Q: What does HISS give for UB2C in #51?
A: The computed band gap is 0.00 eV.
In experiments on UB2C (β, rhombohedral, R-3m), the band gap is 0 eV (a metal, no gap).

Task: estimate the HSE06 result for Zn7Cu in Fmmm (-4.5% biaxial strain in the (010) plane).
Answer: computed band gap 0.00 eV

Task: estimate the HSE06+D3(BJ) result for Sb2Ga2SSe5 in #164 (under uniaxial strain of -0.5% in the [11-20] direction).
Answer: computed band gap 0.00 eV

Q: What does LAK give for CuRuC5N6O in #107?
A: The computed band gap is 2.13 eV.

Q: What does HSE06 give for YSi2 in #191 (strained +1.12% in shear between [1-100] and [11-20])?
A: The computed band gap is 0.00 eV.
As measured, unstrained YSi2 (phase not stated) has a band gap of 0 eV (metallic, no gap).

Q: What does optB86b-vdW give for Sr2CN2Cl2 in #164?
A: The computed band gap is 3.42 eV.

Q: What does HSE06 give for Ta5Rh in Cmmm (+2% uniaxial strain along [100])?
A: The computed band gap is 0.00 eV.

Task: estimate the LMBJ result for SnNa2Te3 in #36.
Answer: computed band gap 1.68 eV

Task: estimate the r2SCAN result for WTaN2 in #187 (biaxially strained by -1.2% in the (0001) plane).
Answer: computed band gap 0.00 eV

Q: What does r2SCAN give for TaNaF6 in #132 (strained +2.25% in shear between [001] and [110])?
A: The computed band gap is 6.85 eV.

Task: estimate the HSE06 result for Ni4TiHf2Ge4 in #71 (under uniaxial strain of -0.8% in the [010] direction).
Answer: computed band gap 0.00 eV

Task: estimate the HSE06 result for Ir3Si2 in #164 (biaxially strained by -1% in the (0001) plane).
Answer: computed band gap 0.00 eV

Task: estimate the vdW-DF2 result for F in #166 (pressure: 6 GPa).
Answer: computed band gap 1.25 eV

Task: estimate the WC result for ordered MgSe0.125Te0.875 in #42 (biaxially strained by +1.5% in the (100) plane).
Answer: computed band gap 2.02 eV

Task: estimate the HSE06 result for Cr3Si-type PtNb3 (biaxially strained by -1% in the (110) plane).
Answer: computed band gap 0.00 eV
Measurements on unstrained PtNb3 (A15, Pm-3n) find a band gap of 0 eV (a metal, no gap).

Q: What does HSE06 give for A15 Nb3Sn in Pm-3n (+2.4% uniaxial strain along [001], other dimensions held)?
A: The computed band gap is 0.00 eV.
As measured, unstrained Nb3Sn (A15, Pm-3n) has a band gap of 0 eV (a metal, no gap).